DFT results

Formula & System & Method & Remark & Core-level C 1s binding-energy shift (relative to C bonded to 3 H and C in gaseous Ru(EtCp)(dmpd), C-C 1.50 Å) [eV] \\
\hline
low-cristobalite SiO$_{2}$ (101) facet terminated by single silanols at 4.9/nm² & C atom (in a molecule with no bond to the surface; bonded to 3 H and C; one of 3 alike) of intact adsorbed (2,4-dimethylpentadienyl)(ethylcyclopentadienyl)ruthenium, θ = 0.61 nm⁻² & HSE06 ΔSCF on r²SCAN+rVV10 geometries & not checked against measurements & -0.04 \\